First-principles data

- Pd_n (n = 3) on O-precovered Mo(110) (½ ML O in threefold hollows, 2×1 periodicity), lowest form found, including any reaction with the surface: DFT (PBEsol) (remark: the same calculation in r2SCAN+rVV10 missed its lab check; it reacts with the surface, and a lower structure may well be missing) binding energy per atom relative to isolated adatoms (positive = bound) 0.32 eV, E_f/atom, referenced to the bulk metal 0.18 eV, binding energy per atom relative to free atoms (positive = bound) 4.26 eV
- Al_Si near the SiO₂/Al₀.₂₅Ga₀.₇₅N polar-face interfaces, 2.4 Å into the amorphous SiO2 from interface 1, the metal face, (0001), of Al0.25Ga0.75N against SiO2, at a site bonded to 4 O: DFT (r2SCAN) (remark: one site in one model; involves a charge at which the stack's own anions bond to each other; the same calculation in HSE06 missed its lab check) U_eff (q = 0) 0.33 eV
- HCO on Ir(111) precovered with C5HF6O2 (hfac) at 1.9 per nm², 1.61 nm² cell, hfac: hexafluoroacetylacetonate: rev-vdW-DF2 (remark: this method missed its lab check on clean surfaces; the clean surface's cell may differ in width) shift in adsorption energy vs. the clean surface (positive if weaker) 0.07 eV
- reaction Zn(C₂H₅)(dmap)* → Zn(C₂H₅)* + dmap* on Ni(111), dmap: 1-dimethylamino-2-propoxide: harmonic transition-state theory on r2SCAN+rVV10//rev-vdW-DF2 (remark: the same calculation in rev-vdW-DF2 missed its lab check on barriers) log10(kf/s⁻¹) at 200 °C 10.0, log10(kf/s⁻¹) at 300 °C 10.5, log10(kf/s⁻¹) at 400 °C 10.9, log10 of the reverse rate constant in s⁻¹ at 300 °C, per site at unit coverages 6.6, common logarithm of the reaction probability per molecule striking the surface from the gas at 300 °C 0.0
- vacant O site near the amorphous Al₂O₃/monolayer WSe₂ interface, 2.1 Å into the amorphous Al2O3 from interface 1, at a site bonded to 3 Al: HISS (remark: one site in one model; a metastable level in HSE06; the same calculation in HSE06 missed its lab check) CTL (+1/0) referenced to the VBM of single-layer WSe₂ 1.49 eV
- nitrogen ingress at the θ-CuAl₂(001) surface with Al termination, the most weakly bound atom of an adsorbed layer of 9.6 N atoms/nm² (7 per cell), with the others left on the surface, from its most stable site up to 2.15 Å deep to that 2.15 to 5 Å deep: RPBE on rescaled rev-vdW-DF2 geometries (remark: not checked against measurements; the layer reconstructs the surface, and other reconstructions may be lower; a whole plane shifted sideways, so it may depend on the slab's size; metastable, as a structure with another adatom moved lies lower; the saddle leads to a state with another adatom moved; not the effective barrier, as the route passes a lower minimum that would trap the atom) transition-state energy relative to the initial state, excluding zero-point energy 1.28 eV
- amorphous In-Zn oxide (In:Zn = 1:2), In atom (bonded to 6 O; 3.15 Å from the defect) at interstitial H (charge +1; as a hydroxyl; nearest metals Zn at 2.2 Å, Zn at 2.5 Å, In at 2.6 Å, In at 2.6 Å and In at 2.8 Å): HSE06 on r2SCAN geometries (remark: such values missed their lab check, which had only other elements; a learned potential made the glass) ¹¹⁵In NQCC (C_Q) 132 MHz
- reaction RhCp(CO)2* + O* → RhCp(CO)* + CO2* on Rh(111): harmonic transition-state theory on rev-vdW-DF2 (remark: this method missed its lab check on barriers; an adsorbate's ring lies on the surface, and has nearly left its metal; a lower path, on which other bonds change too, may exist) log10 of the reverse rate constant in s⁻¹ at 300 °C, per site at unit coverages 2.7
- Si(OCH₃)₄ + N₂H₄ → Si(NHNH₂)(OCH₃)₃ + CH₃OH (gas-phase protonolysis): r2SCAN-D4//ωB97X-D3(BJ) ΔH_rxn at 298 K 50.1 kJ/mol
- amorphous In-Ga-Zn oxide (In:Ga:Zn = 1:2:1), O atom (bonded to 1 In and 3 Ga; 3.26 Å from the defect) at an O vacancy holding two H (charge +2; as one H on metal and a hydroxyl; the missing O was bonded to 2 Ga and 1 Zn; nearest metals Ga at 1.7 Å, Zn at 2.1 Å, Ga at 2.9 Å, Ga at 3.1 Å and Zn at 3.3 Å): DFT (r2SCAN) (remark: such values missed their lab check; a learned potential made the glass; includes a lasting rearrangement of the glass) ¹⁷O quadrupolar coupling constant C_Q 3.55 MHz, asymmetry parameter of the nuclear quadrupole interaction 0.38
- gas-phase dissociative electron attachment e⁻ + PdCp2 → PdCp⁻ (rearranged) + Cp: r2SCAN-D4//ωB97X-D3(BJ) (remark: not checked against measurements; a ground state's spin is unsure) thermochemical threshold at 0 K 1.35 eV
- aqueous cleavage of the Si-Si bond of SiH(OSiH3)2-SiH3 (a cluster model of silicon's native oxide) by acid hydrolysis with H3O⁺, 3 further explicit waters, etchant at 1 mol/L, direct path with no adduct: LC-ωPBE-D3(BJ)/SMD//B3LYP-D4 (remark: this method missed its lab check; probably too high, as the hydronium must stay beside the bond) free energy of activation ΔG_act (25 °C, max. rise from reactants or any prior minimum) 168.9 kJ/mol, base-10 logarithm of the per-bond Eyring rate in s⁻¹ at 25 °C and an etchant concentration of 1 mol L⁻¹ -16.8
- clean W(110), band of the W-C stretch of CH bonded to two C and W (mixed with the skeletal bend at CH bonded to two C and W; skeletal bend at C bonded to two C, N and two W; the higher in wavenumber of 2 such; one mode per cell) at the reacting site after the step aniline → NHPh* + H* (aniline dissociates at a bond to H), 1.1 nm² cell: rev-vdW-DF2 (remark: such values missed their lab check in r2SCAN+rVV10; the product may have lower forms) harmonic frequency 524 cm⁻¹
- diamond cubic Si, Pt–Li defect pair (Pt(Si)–Liᵢ), net spin 1 μB at charge 0 and 2 μB at charge -1: DD-r2SCAN (remark: the spin is unsure) mass-weighted displacement ΔQ between charge states 0 and -1 1.47 amu^½ Å, largest shift in atomic position between the relaxed 0 and -1 charge states 0.09 Å
- alpha-GaN, Cd–Zn defect pair (Cd(Ga)–Zn(Ga)), net spin 1 μB at charge -1 and 0 μB at charge -2, in a metastable form at charge -2: HISS (remark: the pair isn't bound at some charges; such values missed their lab check) reorganization energy in charge state -1, from the optimized geometry of charge state -2 0.51 eV, Huang-Rhys parameter for charge state -1, from the relaxed geometry of charge state -2 12, 1D effective phonon energy ħΩ, charge -1, -1/-2 CCD 34 meV, reorganization energy in charge state -2, from the optimized geometry of charge state -1 0.60 eV, Huang-Rhys parameter for charge state -2, from the relaxed geometry of charge state -1 13, 1D effective phonon energy ħΩ, charge -2, -1/-2 CCD 39 meV
- amorphous Si₃₆O₇₅H₆ cell representing SiO₂ with one OH per six silicon atoms, one Cl2 molecule, at one cell's lowest site, centred 3.03 Å from the nearest atom of the undisturbed glass, closest contact Cl to H 2.29 Å: PBE0-D3(BJ) on r2SCAN+rVV10 geometries (remark: not checked against measurements; the glass is a bond-switching model) insertion energy (from the gas phase, negative when bound) -0.54 eV
- amorphous multicomponent oxide with In, Ga and Zn cations in a mole ratio of 1:4:1, O atom (neighbours Ga at 1.87 Å (which has 4 O), Zn at 2.02 Å (4 O), Ga at 2.15 Å (5 O), Zn at 2.20 Å (4 O)), defect-free, quenched sample 4, 1 eV broadening, energy scale calibrated to ZnO's measured peak: LAK with a full core hole on r2SCAN geometries (remark: such values missed their lab check; a learned potential made the glass) E_onset (O K-edge, σ = 0.25 Mb) 532.10 eV, E_centroid (O K-edge XAS, 528–548 eV) 538.40 eV, O K-edge NEXAFS peak position (1st of 3) 534.2 eV, O K-edge absorption peak energy (2nd of 3 peaks) 539.8 eV, position of the 3rd of 3 oxygen K-edge X-ray absorption peaks 544.7 eV
- bixbyite In₂O₃, Hf–Mg defect pair (Hf(In)–Mg(In)), in its lowest form at each charge: HSEsol (remark: not checked against measurements) lowest eigenvalue of the elastic dipole tensor in charge state 0 (positive for lattice expansion) -6.8 eV, second-largest principal component of the elastic dipole tensor for charge state 0 (positive if the defect expands the lattice) -6.2 eV, elastic dipole tensor, max. principal value (q = 0, > 0 for expansion) -5.8 eV
- O interstitial near the amorphous HfO₂/amorphous InGa₃Zn₂O₈ interface, 0.4 Å into the amorphous InGa3Zn2O8 from interface 2, bonded to 1 Ga + 1 Hf + 1 O at charge 0, bonded to 1 Ga + 2 Hf + 1 Zn at charge -2: hybrid DFT (HSE06) (remark: one site in one model; this method missed its lab check) U_eff (q = -1) -0.67 eV
- Bi_3 cluster on the clean TiC(100) surface, lowest form found, unreacted with the surface: DFT (PBEsol) (remark: the same calculation in r2SCAN+rVV10 missed its lab check) binding energy per atom relative to isolated adatoms (positive = bound) 0.52 eV, reaction energy for cluster(N) → cluster(N−1) + isolated adatom, all adsorbed 0.52 eV, binding energy per atom relative to free atoms (positive = bound) 3.17 eV
- single Ta_N substitutional defect in the first atomic layer of TiN(100), Ta relaxes off the site: BEEF-vdW on rescaled rev-vdW-DF2 geometries (remark: the same calculation in rev-vdW-DF2 missed its lab check on pure metals) substitution energy of Ta for N, Ta from solid Ta, N returned to gaseous NH₃ minus 3/2 H₂ 5.53 eV, E_seg (vs. equivalent site 4.3 Å deep, negative when this site is preferred) -5.45 eV
- hafnon (HfSiO₄), P–Ti defect pair (P(Si)–Ti(Hf)), charge +1, C2v symmetry: PBEsol at r2SCAN's lattice average P–O bond length over 4 bonds to the defect P 1.551 Å
- bare β-Ga2O3(010), reacted H2 (split into H (on Ga) and H (on O)), coverage 0.73 per nm²: r2SCAN on r2SCAN+rVV10 geometries (remark: the surface is metastable, as it has a lower form; other products may be lower) adsorbate-induced VL shift vs. the surface before adsorption -0.04 eV
- amorphous multicomponent oxide with In, Ga and Zn cations in a mole ratio of 3:2:1, Zn atom (bonded to 3 O and 1 H; to 4 O without the defect; 1.82 Å from the defect) at an O vacancy holding two H (charge +2; as one H on metal and a hydroxyl; the missing O was bonded to 2 In, 1 Ga and 1 Zn; nearest metals Zn at 1.8 Å, Ga at 1.9 Å, In at 2.8 Å, In at 2.8 Å and In at 3.2 Å): LAK on r2SCAN geometries (remark: such values missed their lab check; a learned potential made the glass) ⁶⁷Zn quadrupole coupling constant (C_Q) 22.9 MHz